Task: estimate the PET-MAD-S 1.6 (machine-learned potential) result for SnAg5 in No. 155.
Answer: formation energy from the elements 0.01 eV atom⁻¹

Task: estimate the r2SCAN meta-GGA result for CuPt in No. 123.
Answer: electrical resistivity at 300 K 6.0 μΩ cm

Task: estimate the HSE06 hybrid DFT result for Ti2BTe in No. 166.
Answer: softest optical mode frequency at q = 0 (negative if unstable) 143.8 cm-1

Q: What does PBEsol+DMFT give for gamma′-Co3Nb?
A: The largest long-lived d-shell local moment in the paramagnetic state is 0.233 Bohr magnetons, the largest equal-time local magnetic moment of any d shell is 1.729 Bohr magnetons and the m*/m_band is 1.509.